First-principles data

## Pb2ZrTiO6 (space group R3m), Pt on Pb's site, on the 3a site with 9 O neighbours at a mean 2.77 Å
DD-RSH-CAM results
shortest Pt–O separation, defect charge +4: 1.90 Å
off-centre displacement of the Pt atom at charge +4: 1.62 Å
shortest Pt–O separation, defect charge +2: 1.99 Å
off-centre displacement of the Pt atom at charge +2: 1.96 Å
shortest Pt–O separation, defect charge 0: 2.02 Å
off-centre displacement of the Pt atom at charge 0: 1.52 Å

## SiF* → F* + Si* on Ir(100)
harmonic transition-state theory on RPBE//rev-vdW-DF2 results
lg(k_fwd/s⁻¹) at 200 °C: -12.6
lg(k_fwd/s⁻¹) at 300 °C: -8.1
lg(k_fwd/s⁻¹) at 400 °C: -5.0
base-10 logarithm of the per-site reverse rate constant in s⁻¹ at 300 °C and unit coverages: 8.2

## Mo substituting for Ti at the coincidence interface of C54 TiSi2(001) with Si-terminated 3C-SiC(111), one solute atom per 0.59 nm², matched at 3:7 surface cells, rotated by 10.7°, SiC strained by 1.6% and 1%, with a the shortest axis and c the longest
RPBE results
remark: the same calculation in r2SCAN missed its lab check; an idealized interface, with no sites tried inside the SiC
solute-induced change in the work of separation per solute atom in the Rice-Wang model, solute on the TiSi2 side after fracture (negative = embrittling): 0.11 eV

## adsorbed cobalt cluster of 3 atoms on clean AlN(10-10), no reaction with the surface
r2SCAN+rVV10 results
remark: this method missed its lab check
total energy difference, heaped or upright configuration minus flat-lying configuration: 1.36 eV

## ligand redistribution Ni(CH2CHCH2)2(g) + Ga(CH3)3(g) → Ni(CH2CHCH2)(CH3)(g) + Ga(CH2CHCH2)(CH3)2(g)
collision-limit rate theory on r2SCAN-D4//ωB97X-D3(BJ) results
remark: not checked against measurements; no saddle was found, and the real rate may be far lower
upper bound on log10(k_∞/cm³ molecule⁻¹ s⁻¹) at 100 °C: -29.5
upper bound on log10(k_∞/cm³ molecule⁻¹ s⁻¹) at 200 °C: -24.8
upper bound on log10(k_∞/cm³ molecule⁻¹ s⁻¹) at 300 °C: -21.7
upper bound on log10(k_∞/cm³ molecule⁻¹ s⁻¹) at 400 °C: -19.5

## clean mixed-dimer InP(001)-2×4, reaction As(CH3)3(g) → As(CH3)2* + CH3* (dissociative adsorption; As(CH3)2 goes to the P atom and CH3 to the In atom) at the two atoms of one dimer (bare In and bare P), cell area 2.77 nm²
RPBE//r2SCAN+rVV10 results
remark: r2SCAN+rVV10 missed its lab check on barriers
forward barrier from the adsorbed state: 2.14 eV
TS energy relative to isolated reactants: 1.79 eV
energy barrier in the reverse direction: 1.93 eV

## MoO2Br2 adsorbed on Si-terminated tetragonal MoSi2(112) precovered with 4.0 N(CH3)2 per nm², 1.24 nm² cell
optB88-vdW//rev-vdW-DF2 results
remark: the same calculation in rev-vdW-DF2 missed its lab check on clean surfaces; the surface itself rearranges; an adsorbed state may be short-lived
E_ads − E_ads(clean surface), positive if weaker: 0.38 eV

## Ge(111), with one H on each top Ge atom, etch step (*Ge)SiH3 + HF(g) + H2O(g) → *GeH + H2O(g) + SiH3F(g) (HF breaking the last Si-Ge back bond, with H2O as the proton's relay), 1.25 nm² cell
rev-vdW-DF2//r2SCAN+rVV10 results
remark: r2SCAN+rVV10 missed its lab check on barriers
forward barrier from the adsorbed state: 0.89 eV
TS energy relative to isolated reactants: 0.21 eV
reverse activation energy relative to the adsorbed products: 1.33 eV

## amorphous In-Zn oxide (In:Zn = 1:3), O atom (bonded to 1 In and 3 Zn; 3.19 Å from the defect) at an O vacancy (charge +2; the missing O was bonded to 1 In and 3 Zn; nearest metals Zn at 2.3 Å, Zn at 2.3 Å, Zn at 2.5 Å, In at 2.5 Å and Zn at 3.1 Å)
HSE06 on r2SCAN geometries results
remark: such values missed their lab check; a learned potential made the glass; includes a lasting rearrangement of the glass
¹⁷O quadrupole coupling C_Q (eQV_zz/h): -3.75 MHz

## zinc-blende boron phosphide, Bi_B defect
G0W0 from r2SCAN + r2SCAN relaxation energies results
remark: spin-orbit coupling matters here, and is left out; not converged with the cell's size; not checked against measurements
charge-state transition level (0/+) referenced to the VBM: 1.41 eV

## gaseous AlMe2(OtBu), name: (tert-butoxo)dimethylaluminium
CCSD(T)//ωB97X-D3(BJ) results
remark: not checked against measurements; the ion is at best metastable
electron affinity (adiabatic): -0.06 eV
vertical detachment energy (VDE) of the anion: 0.74 eV

## bulk ZnF2 (space group P42/mnm), etch reaction ZnF2(s) + Htfac(g) → ZnF(tfac)(g) + HF(g) (tfac = trifluoroacetylacetonate)
rev-vdW-DF2//r2SCAN+rVV10 results
remark: only r2SCAN+rVV10 has a lab check's verdict
energy change of the overall reaction per etched atom: 1.84 eV

## amorphous hydrogenated silicon carbide (a-SiC:H) containing 42 at.% hydrogen (Si40C44H60 model), reaction Si-CH3 + CH3OH → Si-OCH3 + CH4 of one molecule with one Si-CH3 bond, for one 1.85 Å bond chosen for a low-energy transition state, attacked Si bonded to 4 C, leaving C bonded to 3 H and 1 Si at 105°, 111° and 116° to that bond
PBE0-D3(BJ) on r2SCAN+rVV10 geometries results
remark: not checked against measurements; the glass is a bond-switching model
reactant complex energy with respect to the isolated molecule and the empty glass: 0.06 eV

## Ni(111) bearing 1.2 terrace I per nm², etch step *Ni + *I → NiI(g) (the Ni is an adatom, and takes I from the terrace), 0.83 nm² supercell
rev-vdW-DF2//r2SCAN+rVV10 results
remark: not checked against measurements; its electronic state is in doubt; the open-shell product is less sure
reaction energy with the separated products as the final state: 3.65 eV
reaction energy of the product desorption step: 3.65 eV
E_des (from the most stable adsorbed form found): 3.76 eV

## trimolybdenum silicide (Mo3Si) (space group Pm-3n, cubic), B hopping between interstitial positions, in 1 bar B2H6 + 1 bar H2, dilute limit assumed, compound phases excluded
r2SCAN+rVV10 + harmonic transition-state theory on rescaled r2SCAN geometries and vibrations results
remark: not checked against measurements
log10 P (permeability in atoms/m/s, T = 100 °C): -21.9
log10 P (permeability in atoms/m/s, T = 400 °C): 0.3
log10 P (permeability in atoms/m/s, T = 800 °C): 10.7

## β-silicon nitride, Ir_i defect, charge +1, spin 1, about S6 symmetry, nucleus: Ir with 6 N at 2.46 Å and 6 Si at 2.81 Å, part of the defect and with the most spin
DD-PBE0 on HSE06 geometries results
spin density integrated over the atom's Voronoi cell: 1.569 electrons

## Si-O hydrolysis step in acidic wet etching of low-k OSG (modeled by the Si(CH3)(OH)2-OSiH3 cluster) with aqueous H3O⁺, no further explicit waters, etchant at 1 mol/L, associative path
B3LYP-D4/C-PCM results
remark: this method missed its lab check; with so few waters the barrier may be far off
increase in Gibbs energy at 25 °C across the pair of points setting the barrier in ωB97M-V: 76.7 kJ/mol

## anatase titanium dioxide (space group I41/amd, tetragonal), N_O defect, total magnetic moment 1 μB for q = +2 and 0 μB for q = +1, metastable configuration at q = +1
HSE06 results
remark: one charge is never the lowest (negative U); it has rearranged away from the named sites
charge-state transition level (+/2+) referenced to the VBM: 2.86 eV
charge-state transition level (+/2+) under the CBM: 0.81 eV

## gaseous CNMe, name: methyl isocyanide
binary-encounter-Bethe (BEB) theory on G0W0 levels//ωB97X-D3(BJ) results
remark: this method missed its lab check
maximum total electron-impact ionization cross section: 6.25 Å²

## hafnium nitride (HfN) (space group Fm-3m, cubic), Be_Hf defect
optB86b-vdW on r2SCAN geometries results
remark: not checked against measurements
Be impurity formation energy, referenced to bulk Be and bulk Hf: 2.51 eV

## gas-phase protolysis of the rhodium amidinate Rh(Me-amd)(CO)2 by PH3 to give Rh(PH2)(CO)2 + HMe-amd, HMe-amd: N,N'-dimethylacetamidine, Me-amd: N,N'-dimethylacetamidinate
transition-state theory with Eckart tunneling on PW6B95-D3(BJ)//ωB97X-D3(BJ) results
remark: the same calculation in ωB97M-V missed its lab check on rates
log₁₀ of the rate coefficient in cm³ molecule⁻¹ s⁻¹ at 100 °C in the high-pressure limit: -19.6
log₁₀ of the rate coefficient in cm³ molecule⁻¹ s⁻¹ at 200 °C in the high-pressure limit: -18.4
log₁₀ of the rate coefficient in cm³ molecule⁻¹ s⁻¹ at 300 °C in the high-pressure limit: -17.6
log₁₀ of the rate coefficient in cm³ molecule⁻¹ s⁻¹ at 400 °C in the high-pressure limit: -17.0

## BH3* → BH2* + H* on Mo(321) precovered with 3.0 (CH3)3CN/nm², supercell area of 1.67 nm²
r2SCAN+rVV10//rev-vdW-DF2 results
remark: the same calculation in rev-vdW-DF2 missed its lab check on clean surfaces' barriers; the layer has a lower arrangement that the search missed; counts from the reactant's rearranged layer; the search may have missed a lower arrangement of the layer; any barrier to entering the layer is left out
transition-state level on the energy profile, with the gas-phase reactant as zero: -3.35 eV

## reaction Hf(CH3O)(MeCp)2* → Hf(MeCp)2* + CH3O* on Si-terminated HfSi(210) (axes b < c < a)
harmonic transition-state theory on rev-vdW-DF2 results
remark: this method missed its lab check on barriers
lg(k_fwd/s⁻¹) at 200 °C: 0.6
lg(k_fwd/s⁻¹) at 300 °C: 2.8
lg(k_fwd/s⁻¹) at 400 °C: 4.4
base-10 logarithm of the per-site reverse rate constant in s⁻¹ at 300 °C and unit coverages: 8.4

## reaction Ni(Me-amd)2* → Ni(Me-amd)* + Me-amd* on Ni/Si-terminated NiSi(111) precovered with 7.8 Ni per nm², 1.54 nm² cell, Me-amd: N,N'-dimethylacetamidinate
RPBE//rev-vdW-DF2 results
remark: the surface itself rearranges; the saddle has no imaginary mode on a rigid slab
transition-state energy relative to the adsorbed reactant: 0.77 eV